formula & symmetry & case & theory & remark & result \\
\hline
Al₂FeMn(1 1 0) surface & #63 & thickness t = 8.1 Å & r2SCAN meta-GGA & - & DOS within ~0.2 eV of E_F 0.646 states/eV per atom; spin polarization near E_F -29.67 %; maximum local spin moment 3.380 μB \\
CrV(1 1 1) surface & #227 & thickness t = 6.6 Å & DFT (PBEsol) & - & DOS within ~0.2 eV of E_F 1.071 states/eV per atom \\
Co₃RhRu₃(112̄0) surface & #160 & thickness t = 5.2 Å & DFT (PBEsol) & - & DOS within ~0.2 eV of E_F 1.544 states/eV per atom; spin polarization near E_F -3.93 %; maximum local spin moment 1.766 μB \\
B₂Gd & - & (112̄0) slab, roughly 8 angstroms thick & HISS & - & DOS within ~0.2 eV of E_F 0.256 states/eV per atom; spin polarization near E_F -9.18 %; maximum local spin moment 7.126 μB \\
In₆Sc₅Ti(0 0 1) surface & #71 & thickness t = 19.9 Å & r2SCAN meta-GGA & - & DOS within ~0.2 eV of E_F 0.577 states/eV per atom; maximum local spin moment 1.464 μB \\
CuScZr₄(1 0 1) surface & #123 & thickness t = 12.3 Å & HSE06 hybrid DFT & - & DOS within ~0.2 eV of E_F 0.835 states/eV per atom \\
CHf₂Pb MAX phase & - & - & EV93 & - & DOS within ~0.2 eV of E_F 0.372 states/eV per atom \\
Nb2PdAl3 & P63/mmc & (10-10) surface, 9.0 Å film & vdW-DF-C09 & - & DOS within ~0.2 eV of E_F 0.689 states/eV per atom \\
AgCa₃In₂(1 1 0) surface & #123 & thickness t = 7.8 Å & HSE06 hybrid DFT & doubtful & DOS within ~0.2 eV of E_F 0.469 states/eV per atom \\
Ta4NbW & P4/mmm & (110) surface, 6.9 Å film & HISS+SOC & - & DOS within ~0.2 eV of E_F 0.829 states/eV per atom \\
FeGaMn(1 1 0) surface & #107 & thickness t = 7.3 Å & HSE06 hybrid DFT & - & DOS within ~0.2 eV of E_F 0.269 states/eV per atom; spin polarization near E_F 11.99 %; maximum local spin moment 3.896 μB \\
FeRuSi & #63 & - & rVV10+SOC & - & DOS within ~0.2 eV of E_F 0.911 states/eV per atom; maximum local spin moment 1.662 μB; max. abs. orbital moment on a single atom 0.044 μB \\
BaLa₂Mg₃(1 0 1) surface & #123 & thickness t = 11.4 Å & BEEF-vdW & - & DOS within ~0.2 eV of E_F 1.317 states/eV per atom \\
Al₂TiV & - & (100) slab, approximately 8 Å in thickness, {110}-oriented in the parent tetragonal frame, thallium in place of the outermost aluminum & DFT-LDA & - & DOS within ~0.2 eV of E_F 0.920 states/eV per atom \\
SrMgPtGa2 & Imm2 & (100) surface, 8.7 Å film & DFT (PBEsol) & - & DOS within ~0.2 eV of E_F 0.680 states/eV per atom \\
fcc Ir(3 1 1) surface & - & thickness t = 13.9 Å & HSE06 hybrid DFT & - & DOS within ~0.2 eV of E_F 0.783 states/eV per atom \\